monoclinic Zn₃MgO₄(11-1) slab (space group Cm) by r²SCAN+rVV10 (remark: from the mean of two faces 0.8 eV apart) => E_vac − E_CBM (semilocal DFT) 4.21 eV, semilocal ionisation potential IP = E_vac − E_V 5.98 eV
orthorhombic Ag₃PTe₄(010) slab (space group Pmn2₁) by r²SCAN+rVV10 => E_vac − E_CBM (semilocal DFT) 4.62 eV, semilocal ionisation potential IP = E_vac − E_V 4.79 eV
CuAlTeSe (space group Cc), (010) surface by r²SCAN+rVV10 => E_vac − E_CBM (semilocal DFT) 3.47 eV, semilocal ionisation potential IP = E_vac − E_V 5.21 eV
monoclinic Ti₃Na₂O₇(100) slab (space group P2₁/m) by r²SCAN+rVV10 => E_vac − E_CBM (semilocal DFT) 1.83 eV, semilocal ionisation potential IP = E_vac − E_V 5.41 eV
Sc6IrO12 (space group R-3), (0001) surface by r²SCAN+rVV10 => E_vac − E_CBM (semilocal DFT) 5.57 eV, semilocal ionisation potential IP = E_vac − E_V 6.51 eV
AlN(10-10) slab by r²SCAN+rVV10 => E_vac − E_CBM (semilocal DFT) 1.36 eV, semilocal ionisation potential IP = E_vac − E_V 6.22 eV [experimental value: AlN (P63mc): ionisation energy 9.5 eV (air-exposed epitaxial film, unchanged after sputter and anneal, synchrotron ARUPS); AlN (wurtzite, P63mc): electron affinity 1.9 eV (298 K)]
Mg2NCl (space group R-3m), (0001) surface by r2SCAN meta-GGA => E_vac − E_CBM (semilocal DFT) 2.73 eV, semilocal ionisation potential IP = E_vac − E_V 5.86 eV
monoclinic Ta₃CuO₈(010) slab (space group C2/m) by r²SCAN+rVV10 (remark: a learned potential puts a cut that couldn't be used 0.22 J/m² lower) => E_vac − E_CBM (semilocal DFT) 5.27 eV, semilocal ionisation potential IP = E_vac − E_V 6.77 eV
Y2I3 (space group C2/m), (001) surface by r²SCAN+rVV10 => E_vac − E_CBM (semilocal DFT) 4.00 eV, semilocal ionisation potential IP = E_vac − E_V 4.58 eV
monoclinic TiSi₂O₆(110) slab (space group C2/c) by r²SCAN+rVV10 (remark: about 0.5 eV more on a face of like energy) => E_vac − E_CBM (semilocal DFT) 4.04 eV, semilocal ionisation potential IP = E_vac − E_V 7.92 eV
CaAs2O6 (space group P-31m), (10-11) surface by r²SCAN+rVV10 (remark: about 0.6 eV less on a face of like energy) => E_vac − E_CBM (semilocal DFT) 3.75 eV, semilocal ionisation potential IP = E_vac − E_V 8.26 eV
trigonal HfZnN₂(11-20) slab (space group P3m1) by r²SCAN+rVV10 (remark: a learned potential puts a cut that couldn't be used 0.16 J/m² lower) => E_vac − E_CBM (semilocal DFT) 1.75 eV, semilocal ionisation potential IP = E_vac − E_V 4.38 eV
cubic ScCoTe(110) slab (space group F-43m) by r²SCAN+rVV10 => E_vac − E_CBM (semilocal DFT) 2.62 eV, semilocal ionisation potential IP = E_vac − E_V 3.67 eV
triclinic Zr₃Ho₄O₁₂(01-2) slab (space group P-1) by r²SCAN+rVV10 (remark: 4f levels left out) => E_vac − E_CBM (semilocal DFT) 2.03 eV, semilocal ionisation potential IP = E_vac − E_V 6.73 eV
Lu2Ge2O7 (space group C2/m), (110) surface by r2SCAN meta-GGA => E_vac − E_CBM (semilocal DFT) 2.95 eV, semilocal ionisation potential IP = E_vac − E_V 7.45 eV
GaAs(110) slab by r²SCAN+rVV10 => E_vac − E_CBM (semilocal DFT) 4.11 eV, semilocal ionisation potential IP = E_vac − E_V 5.13 eV [experimental value: electron affinity 4.07 eV (single crystal, (110) face, photoelectric threshold minus gap), ionisation energy 5.5 eV (zinc blende, single crystal, (110) face, cleaved in UHV)]